Calculated properties

| Crystal | Space group | Case | Method | Remark | Result |
|---|---|---|---|---|---|
| hydrogen interstitial defect in a-In-Ti-O, In/Ti = 5/1 | - | mean across samples | DD-PBE0 + transition-state theory with r²SCAN prefactors | a learned potential made the glass; the activation energy is too high, to judge by measurements on In-Ga-Zn oxides | trap-limited defect diffusivity at 100 °C as log10(D in cm²/s), EF at the CBM, trapping in charge state -1 -18.4; trap-limited defect diffusivity at 200 °C as log10(D in cm²/s), EF at the CBM, trapping in charge state -1 -14.8; trap-limited defect diffusivity at 300 °C as log10(D in cm²/s), EF at the CBM, trapping in charge state -1 -12.4; trap-limited defect diffusivity at 400 °C as log10(D in cm²/s), EF at the CBM, trapping in charge state -1 -10.7 |
| monolayer HfOBr2 in the NbOI2 structure | - | initialized with a polar distortion and relaxed | r2SCAN meta-GGA | not checked against measurements; it has no polar well | valence-band maximum (VBM) vs. vacuum above the slab -7.075 eV; E_CBM w.r.t. the vacuum above the top surface -4.348 eV |
| amorphous MgSiO3 | - | reaction Si-O + HCl → Si-Cl + H-O of one molecule with one Si-O bond, at one 1.6 Å bond picked as typical, with the attacked Si bonded to 4 O, and the leaving O to 1 Si and 2 Mg at angles of 103° and 137° to the bond | PBE0-D3(BJ) on r²SCAN+rVV10 geometries | the same calculation in r2SCAN+rVV10 missed its lab check on reaction energies; a learned potential made the glass; other bonds change too; the search is unsure in glasses with a metal; the molecule splits at another bond first; counted from a lower form of the glass | ΔE_rxn (vs. free molecule + empty glass, negative = favourable) 0.23 eV |
| SrTiO3(001) (tetragonal, TiO2-terminated), bare before adsorption of 9.9 HF per nm² | - | removal of one surface atom as SrF2(g), surface unit cell of 1.21 nm² | r²SCAN+rVV10 | not checked against measurements; a rebuilt layer, which a real surface needn't reach; an upper bound | minimum removal energy over the sites sampled, any ligands coming from the surface 5.72 eV |
| metal-insulator-metal stack of monoclinic (010) HfO2 with (001) TiN electrodes | - | added F atom (bonded to 5 Ti at 2.18 to 2.37 Å; 2.3 Å into the electrode from the electrode's outer plane) at interstitial F (2.3 Å into the electrode from the electrode's outer plane) in a stack | LAK ΔSCF on r²SCAN geometries | atoms' shifts narrowly missed their lab check; one small model of the interface; the stack has a lower, rebuilt form; includes a wider rearrangement of the stack; atoms move off their sites | Fermi-level-referenced F 1s binding energy (calibrated with one measured line) 686.78 eV |
| cubic Y2O3 | - | (Zr_{Y} + Ca_{Y}) complex, charge +1, spin 1/2, on the Y site with 6 O at a mean 2.28 Å and the Y site with 6 O at a mean 2.28 Å, about C1 symmetry, nucleus: O with 4 Y at 2.22 to 2.37 Å, 2.98 Å from the atom with the most spin | HSE06 hybrid DFT | - | a_iso(¹⁷O) -7.08 MHz; anisotropic part b of the ¹⁷O hyperfine interaction (A∥ = a_iso + 2b) -7.49 MHz; CQ(¹⁷O) 1.04 MHz; EFG asymmetry (Vxx − Vyy)/Vzz 0.51; Voronoi spin population of the atom 0.042 electrons; net s-electron spin within the atom's projector augmented-wave sphere 0.001 electrons |
| Ga2O3 | C2/m, monoclinic | β-Ga2O3 structure, b < c < a, β = 104°, uniaxial strain perpendicular to (010), in-plane lattice parameters fixed | r2SCAN meta-GGA | past the first instability in r2SCAN | Ga-O bond length (most elongated bond of this type) under a tensile strain of 27% 2.866 Å |
| Ta2N | P-31m, trigonal | Ga_{Ta}, rich limits from the elemental reference phases or the onset of spontaneous vacancy formation, neglecting secondary compound phases | RPBE on r²SCAN geometries | not checked against measurements | solution energy of Ga under Ta-rich conditions, relative to bulk Ga 2.33 eV; solution energy of Ga under N-rich conditions, relative to bulk Ga 1.16 eV |